First-principles data

loss of one H atom from adsorbed CH₃OH to the Mo(321) surface, leaving CH₂OH* and H*, at a bromine precoverage of 6.3 atoms per nm², periodic surface cell of 1.11 square nanometres
functional: rev-vdW-DF2
remark: not checked against measurements; the layer rearranges into a higher form than its reference, and a lower one may exist
reaction energy at infinite separation of the adsorbed species: 0.08 eV

4H-SiC(0001̄) with one H on each top C atom, etch step (*Si)3CH + O(g) → (*Si)3C• + OH(g) (O• taking H), in-plane supercell area: 0.98 nm2
functional: r2SCAN+rVV10
remark: not checked against measurements; its electronic state is in doubt; on the hexagonally stacked one of this polytype's two terraces
ΔE_rxn (separated reactants → adsorbed products, before desorption): -0.74 eV
desorption energy (E_des) of the gas-phase product: 0.42 eV

cyclo[CH(O)CHCHCHCHCH]_ads → cyclo[CCHCHCH(O)CHCH]_ads + H_ads at the iridium (100) surface
functional: RPBE//rev-vdW-DF2
remark: not checked against measurements
reaction energy at infinite separation of the adsorbed species: 0.00 eV

scission of surface-bound Pt(CH₃)(CO) into surface-bound Pt(CO) and CH₃ on Pt(111)
functional: optB88-vdW//rev-vdW-DF2
remark: this method puts whole depositions too far uphill
reaction energy at infinite separation of the adsorbed species: -0.11 eV